{"formula": "SrPdP(10-12)", "sg": "No. 194", "case": "PdP-terminated, with 2 Sr beneath", "xc": "DFT (r2SCAN)", "shift of the outer Pd atoms toward the vacuum, relative to the slab midplane [Å]": -0.06, "shift of the outer P atoms toward the vacuum, relative to the slab midplane [Å]": -0.22}
{"formula": "RbTbS2(0001)", "sg": "No. 166", "case": "terminated by half a plane of Rb, with S beneath", "xc": "r²SCAN+rVV10", "surface energy σ [J/m^2]": 0.65}
{"formula": "PbTi2O6", "sg": "No. 12", "case": "point defect H_i, in equilibrium with the phases into which the crystal would decompose", "xc": "r²SCAN with HSE06 band edges", "formation energy (EF = Eg/2) [eV]": -0.62}
{"formula": "AuGaS2", "sg": "Cc", "case": "Mg on Ga's site", "xc": "r²SCAN with HSE06 band edges", "trap level Et − Ev (0/-1) [eV]": 0.07, "trap depth Ec − Et (0/-1) [eV]": 2.07}
{"formula": "In2O(PO4)", "sg": "P-1", "case": "interstitial H, in the growth that favours it most", "xc": "r²SCAN with HSE06 band edges", "remark": "further charges may be stable", "formation energy (EF = Eg/2) [eV]": 0.74}
{"formula": "Zr2Te3(2-1-13)", "sg": "No. 148", "case": "Zr-terminated, with 2 Te beneath and, on the other side, terminated by 2 Te, with Zr3Te2 beneath", "xc": "r²SCAN+rVV10", "surface energy γ̄ (mean of top and bottom surfaces) [J/m^2]": 0.67, "tensile surface stress averaged over both faces and all in-plane directions [N/m]": 0.2}
{"formula": "TbErAg2Se4", "sg": "Cmm2", "case": "Zr on Tb's site, in the growth that favours it most", "xc": "r²SCAN with HSE06 band edges", "remark": "further charges may be stable", "formation energy in the +1 charge state with the Fermi level at the valence band maximum [eV]": 0.06, "formation energy in the 0 charge state with the Fermi level at the valence band maximum [eV]": 1.25, "formation energy in the -1 charge state with the Fermi level at the valence band maximum [eV]": 3.12}
{"formula": "B4 ZnO", "case": "point defect Pd_Zn, in the growth that favours it most", "xc": "r²SCAN with HSE06 band edges", "formation energy (EF = Eg/2) [eV]": 2.04}
{"formula": "CaGeO3", "sg": "No. 2", "case": "point defect O_i, in the growth that favours it most", "xc": "r²SCAN with HSE06 band edges", "formation energy in the +2 charge state with the Fermi level at the valence band maximum [eV]": 1.40, "formation energy in the +1 charge state with the Fermi level at the valence band maximum [eV]": 1.05, "formation energy in the 0 charge state with the Fermi level at the valence band maximum [eV]": 2.33, "formation energy in the -1 charge state with the Fermi level at the valence band maximum [eV]": 5.56, "formation energy in the -2 charge state with the Fermi level at the valence band maximum [eV]": 7.86}
{"formula": "L12 TaIr3", "case": "neutral point defect v_Ta, Ta-rich", "xc": "DFT (r2SCAN)", "formation energy E_f [eV]": 5.07}
{"formula": "marcasite FeTe2", "sg": "No. 58", "case": "point defect F_Te", "xc": "r²SCAN with HSE06 band edges", "remark": "further charges may be stable", "PL FWHM (300 K, hole capture, initial charge -2) [eV]": 0.24}
{"formula": "Ca7Ni4Sn13", "sg": "P4/m", "case": "(100) surface, ending in half a plane of Ca over Ca and Sn and, on the other side, ending in half a plane of Ca over Sn", "xc": "DFT (r2SCAN)", "surface energy γ̄ (mean of top and bottom surfaces) [J/m^2]": 0.81, "tensile surface stress averaged over both faces and all in-plane directions [N/m]": 0.7}